Calculated properties

Ag4O3 (space group I41/amd) (on the lattice of Cu4O3) was studied in BEEF-vdW, where its D(E) averaged from about 0.4 eV below to about 0.4 eV above E_F equals 0.390 states/eV per atom. Within r2SCAN+D3(BJ)-ATM, MgHf2In3 (space group P4/mmm) is found to have a D(E) averaged from about 0.4 eV below to about 0.4 eV above E_F of 0.455 states/eV per atom. Within r2SCAN meta-GGA, NbNiPt (space group C2/c) is found to have a D(E) averaged from about 0.4 eV below to about 0.4 eV above E_F of 0.661 states/eV per atom, a Voigt–Reuss–Hill shear modulus of 85.55 GPa, an isotropic Young's modulus in the Voigt–Reuss–Hill (VRH) scheme of 229.1 GPa, a largest normal-mode wavenumber at the simulation cell's Brillouin-zone center of 275.3 cm^-1, an isotropic Poisson ratio (VRH) of 0.339 and a polycrystalline longitudinal elastic wave velocity v_l of 5.136 km s⁻¹. Within rev-vdW-DF2, LaCuPt₂Zn₂ (space group Cccm, #66) is found to have a D(E) averaged from about 0.4 eV below to about 0.4 eV above E_F of 0.428 states/eV per atom. ScCoIr₂B₂ (space group Cccm, #66) (biaxial ε_∥ = +1%, (010) plane) was studied in DFT (PBEsol), where its D(E) averaged from about 0.4 eV below to about 0.4 eV above E_F equals 0.463 states/eV per atom, its strain-induced change in total energy equals 3.479 meV atom⁻¹ and its mean in-plane stress (negative in compression) equals 4.624 GPa. Within r2SCAN meta-GGA, LuScIn₄S₈ (space group C2/m, #12) is found to have a D(E) averaged from about 0.4 eV below to about 0.4 eV above E_F of 0.380 states/eV per atom. Mg₂CoZn₂Cu (space group C2/m, #12) was studied in r2SCAN-L, where its D(E) averaged from about 0.4 eV below to about 0.4 eV above E_F equals 0.474 states/eV per atom and its energy of mixing ΔE_mix (reference states: Mg₂CoZn₃ and Mg₂CoCu₃, both in space group R3̄m) equals -27.54 meV atom⁻¹. Within DFT (PBEsol), TiNi₂ (space group Fd3̄m, #227) is found to have a D(E) averaged from about 0.4 eV below to about 0.4 eV above E_F of 1.335 states/eV per atom and a largest normal-mode wavenumber at the simulation cell's Brillouin-zone center of 420.2 cm^-1.